Computed values

Calculations on the initial uptake of Ge2H6 with no inhibitor on bare Si(100), with buckled dimers (p(2×2)) versus methylated amorphous SiO2 (a model of SiOCH), with 2.8 Si-CH3 and 1.4 OH per nm² (precursor partial pressure 10 Pa) with transition-state theory on rev-vdW-DF2//r²SCAN+rVV10 (no better than guessing on published processes) (remark: this method missed its lab check on sticking probabilities; first steps on ideal surfaces, not a film's selectivity; one patch of a glass that a learned potential made; the limits are for a further step that takes 1 s or no time; the slab may have a lower form; this approach missed its lab check on selectivity) yield a lower bound for the base-10 logarithm of the ratio of uptake rates on clean, unterminated Si versus SiOCH at 600 °C of 9.6 and an upper limit of the log10 uptake rate ratio, bare Si vs. SiOCH, at 600 °C of 11.9.